DFT results

Calculations on the mean line of the regular Hf atoms inside the amorphous HfO2 in a stack of HfO$_{2}$/SiO$_{2}$ on s-Si$_{0.5}$Ge$_{0.5}$(001) (pseudomorphic to Si) with PBEsol on HSE06 geometries (remark: one small model of the interface; the alloy is an ordered stand-in; the frozen core made Hf's shifts 21% too large in test molecules) yield a standard deviation over atoms of the initial-state Hf 4f shift of 0.19 eV.